Calculated properties

Within DFT (r2SCAN), a free-standing 1.29 nm diameter [110] nanowire of NbAs (I41md) (36 atoms per repeat, as Nb18As18) (remark: this method missed its lab check on elements' work functions; partly reconstructed from the ideal cut) is found to have a work function of 4.48 eV. A free-standing (110) slab, 4 nm thick, of Al1 Rh1 (Pm3̄m) (19-layer slab) was studied in DFT (r2SCAN) (remark: this method missed its lab check on elements' work functions), where its work function equals 4.94 eV. Within r²SCAN+rVV10, pseudomorphic Pt on Ta(110) (2 monolayers) is found to have a work function of 5.83 eV, a shortest distance from the first layer to substrate Ta of 2.64 Å, a Bader charge per atom of the first layer of -0.51 e, a magnitude of the top layer's Hirshfeld spin moment per atom of 0.00 μB and a top layer's d-band centre relative to the Fermi level of -1.85 eV. Within rev-vdW-DF2//r²SCAN+rVV10, initially clean Al(111) after adsorption of 10.9 H atoms per nm² (simulation cell with a 0.83 nm² cross-section parallel to the surface) (remark: a rebuilt layer, which a real surface needn't reach; r2SCAN+rVV10 missed its lab check on level shifts) is found to have a work function of 4.34 eV and a change in work function from the unmodified surface of 0.10 eV. A free-standing (111) slab, 1.23 nm thick, of Co1 Si2 (Fm3̄m) (12 atomic layers thick, terminated on each side by Si 0.77 Å above the next Co plane before relaxation, ordered top-side F adsorption at 8.2×10¹⁴ atoms/cm²) was studied in DFT (r2SCAN) (remark: this method missed its lab check on elements' work functions), where its work function (mean of the top and bottom faces) equals 6.04 eV. Within r²SCAN+rVV10, a fully strained (unrelaxed in-plane) epitaxial Zn layer on Fe(100) (3 ML) is found to have a work function of 4.35 eV, a shortest distance from the first layer to substrate Fe of 2.55 Å, a Bader charge per atom of the first layer of -0.09 e and a magnitude of the top layer's Hirshfeld spin moment per atom of 0.03 μB. initially unpassivated RuAl(110) with hydrogen adsorbed to an areal density of 8.0 atoms/nm² (simulation cell with a 1.00 nm² cross-section parallel to the surface) was studied in RPBE//r²SCAN+rVV10 (remark: r2SCAN+rVV10 missed its lab check on level shifts; r2SCAN+rVV10's magnetism here may be an artefact), where its work function equals 4.71 eV and its change in work function from the unmodified surface equals 0.13 eV. A free-standing 1.21 nm diameter [2-1-10] nanowire of Ru (P63/mmc) (23 atoms per repeat) was studied in DFT (r2SCAN) (remark: this method missed its lab check on elements' work functions; magnetic here, unlike the bulk, perhaps spuriously), where its work function equals 4.67 eV.